Calculated properties

- NiSnO2Cl2, sheet, +1.5% uniaxial strain along a shortest lattice vector, other dimensions held: GGA-PBE (remark: doubtful: the k-mesh, or the interpolation on it, may be too coarse) total magnetic moment per atom 0.34 μB/atom
- AlGa₄N₅ in No. 160, +1.12% [1-100]/[0001] shear strain: SevenNet-0+D3(BJ) (machine-learned potential) elastic strain energy 0.344 meV/atom, shear stress component 0.869 GPa
- MoW₂C₃Si₃ in No. 107: PET-MAD-S 1.6 (machine-learned potential) lowest q = 0 optical phonon frequency ν_opt (minus sign if imaginary) -208.1 cm⁻¹
- Fe2S3 in R-3c, +0.8% biaxial strain in the (0001) plane: GGA-PBE (remark: doubtful) DOS within ~0.2 eV of E_F 0.376 states/eV per atom